Calculated properties

Formula  Symmetry  Case  Functional  Remark  Result
wurtzite Al₀.₆₇Sc₀.₃₃N in which Mg replaces 4.17% of the cations and O replaces 4.17% of the anions  -  cell and ions relaxed to zero stress, single Al₃₀Sc₁₆Mg₂N₄₆O₂ SQS cell  LDA  -  ε_11^S (static, ⊥ c) 9.69; ε_33^S (static) 14.89
the reaction CH3C(CH3)NH* → CH3C(CH3)N* + H* on Mo(110)  -  -  rev-vdW-DF2  -  length of the breaking N-H bond in the transition state 1.37 Å; magnitude of the imaginary vibrational wavenumber at the saddle point, slab kept rigid 1142 1/cm; total net Bader charge of the adsorbed species in the TS geometry -0.87 e; ZPE(TS) − ZPE(reactant state) -0.17 eV
hydrogenated amorphous silicon carbonitride (SiCN:H) with 39% H (modelled as Si36N22C28H54)  -  reaction Si-C + HF → Si-F + H-C of one molecule with one Si-C bond, at one 1.92 Å bond picked for a low transition state, with the attacked Si bonded to 2 N and 2 C, and the leaving C to 1 H and 3 Si at angles of 93°, 102° and 146° to the bond  transition-state theory on r2SCAN+rVV10  not checked against measurements; the glass is a bond-switching model; no tunnelling or back reaction  log10 of the frequency factor in s⁻¹ at 900 °C, zero-point term included 12.5
loss of one Br atom from adsorbed AlHBr to the surface, forming AlH* and Br*, on Al-terminated Al₃Ti(110)  -  -  r2SCAN+rVV10//rev-vdW-DF2  the same calculation in rev-vdW-DF2 missed its lab check  energy barrier for the surface reaction from the adsorbed initial state 0.29 eV
amorphous SiO₂ with 4.1 OH/nm²  -  reaction Ru(tmm)(CO)3 → Ru(tmm)(CO)2* + CO (Ru(tmm)(CO)3 = tricarbonyl(trimethylenemethane)ruthenium) at a full inhibitor layer of HCOOH (bound by HCOOH + OH* → CHO2* + H2O; 4.1 per nm²), cell footprint 1.45 nm², gas pressure set to 10 Pa  transition-state theory on HSE06-D3(BJ)//r2SCAN+rVV10  not checked against measurements; an unconfirmed saddle; one patch of a glass that a learned potential made; the slab has a lower form; with estimated vibrations  Arrhenius activation energy at 250 °C, relative to the adsorbed state 1.80 eV; log10 of the first-order rate constant for reaction of the adsorbed species, in s⁻¹, at 250 °C -5.4; log10(k_−1/s⁻¹) for the reverse step at 250 °C 11.2; log10 of the reaction probability at 250 °C -18.4
β-Ga2O3 (C2/m) with Br on 2.78% of the O sites (1.6×10²¹ cm⁻³)  -  periodic array of neutral dopants, site beside 3 Ga (1 of them tetrahedral), at the undoped r2SCAN lattice, no spin-orbit coupling  HSE06 on r2SCAN geometries  not checked against measurements; forms that distort the whole host were lower  Fermi energy measured from the bottom of the conduction band 1.433 eV
180° domain boundary on (10-10) in wurtzite Al₀.₅₀₀Sc₀.₅₀₀N  -  IDB* zigzag inversion boundary, a single random decoration of 216 lattice sites  PBEsol on r2SCAN+rVV10 geometries  not checked against measurements  domain wall energy 122 mJ/m²; average domain wall migration barrier per unit area for a one-step advance of a flat wall 121 mJ/m²
NiSi₂  Fm-3m  nitrogen interstitial  RPBE + defect scattering theory  not checked against measurements; the real crystal may never be dilute in its defects  residual resistivity per atomic percent in the dilute limit 18.4 μΩ cm per at.%
the reaction Rh(CH2CHCHCH2)(Cp)* + O* → Rh(CH2CHCCH2)(Cp)* + OH* on Rh(111)  -  -  harmonic transition-state theory on rev-vdW-DF2  this method missed its lab check on barriers  base-10 logarithm of the per-site forward rate constant in s⁻¹ at 200 °C and unit coverages -2.5; base-10 logarithm of the per-site forward rate constant in s⁻¹ at 300 °C and unit coverages 0.1; base-10 logarithm of the per-site forward rate constant in s⁻¹ at 400 °C and unit coverages 1.9; log10 of the reverse rate constant in s⁻¹ at 300 °C, per site at unit coverages -3.3
B-doped wurtzite Ga₀.₇₅Sc₀.₂₅N with B on 2.08% of cation sites  -  cell and ions relaxed to zero stress, single Ga₃₅Sc₁₂BN₄₈ SQS cell  r2SCAN+rVV10  -  average volume per cation 23.71 Å³; c/a 1.586; mean wurtzite u value 0.3843
initially bare rutile TiO₂(110) surface at HCl coverage of 0.9 nm⁻²  -  1.15 nm² surface cell  r2SCAN+rVV10  from a provisional projection; sensitive to the slab's thickness  bond-averaged Cl-Ti ICOHP for added Cl atoms with Ti coordination number 1 -4.35 eV; mean ICOBI per Cl–Ti bond, added Cl with 1 Ti neighbours 0.88
HfCp(NMe2)3 adsorbed on bare TiN(100)  -  molecular adsorbate, areal density 0.86 nm⁻²  r2SCAN+rVV10  this method missed its lab check  binding energy to the surface (negative if bound) -2.12 eV
Mg-doped wurtzite ZnO with Mg on 16.7% of cation sites  -  film orientation (0001), +2% biaxial strain, single quasi-random Zn₄₀Mg₈O₄₈ supercell, lowest unconstrained path located for switching 48 formula units  PBEsol  not checked against measurements  transition-state energy for polarization switching, relative to the initial polar state 49.2 meV per formula unit
β-Si₃N₄ (0001) with surface densities of 6.0 nm⁻² for NH₂ and 6.0 nm⁻² for NH  -  O atom (in C5H13O2Si; bonded to C and Si; one of 2 alike) of the adsorbed product of the step N-H* + Si(nPr)(OMe)3 → N-Si(nPr)(OMe)2* + MeOH, surface coverage 0.67 nm⁻²  r2SCAN ΔSCF on r2SCAN+rVV10 geometries  not checked against measurements; the product may have lower forms  core-level O 1s binding-energy shift (relative to O bonded to C and Si in gaseous Si(nPr)(OMe)3) -1.48 eV; initial-state part of the O 1s shift (relative to O bonded to C and Si in gaseous Si(nPr)(OMe)3) -0.48 eV; final-state (screening) part of the O 1s shift (relative to O bonded to C and Si in gaseous Si(nPr)(OMe)3) -1.00 eV
amorphous InGaZnO4  -  O atom (neighbours Ga at 1.84 Å (which has 4 O), Zn at 1.89 Å (3 O), Zn at 2.03 Å (4 O); 3.07 Å from the defect) at interstitial H (charge 0; as H on metal; nearest metals Zn at 1.7 Å, Zn at 1.7 Å, Ga at 3.1 Å, Ga at 3.2 Å and Zn at 3.4 Å)  LAK on r2SCAN geometries  a learned potential made the glass; the structure isn't a minimum in HSE06; this form is never the stable one in HSE06  local s spin magnetization inside the PAW sphere 0.002 electrons; p-projected spin density integrated over the atomic PAW sphere 0.082 electrons
reaction CCCC* → 2 C2* on Al-terminated γ-TiAl(110)  -  -  harmonic transition-state theory on optB88-vdW//rev-vdW-DF2  the same calculation in rev-vdW-DF2 missed its lab check on barriers  log10(k_f/s⁻¹) at 200 °C 6.2; log10(k_f/s⁻¹) at 300 °C 7.5; log10(k_f/s⁻¹) at 400 °C 8.4; log10 of the reverse rate constant in s⁻¹ at 300 °C, per site at unit coverages 6.5